Simulation summary

We ran optB88-vdW//rev-vdW-DF2 on CH₃CH₂CH₃ on the N/Ti-terminated (100) surface of TiN (remark: the same calculation in rev-vdW-DF2 missed its lab check) and found that its Ead (negative = bound) is -0.45 eV and its formation energy w.r.t. CH₄(g) + H₂(g) is 0.88 eV.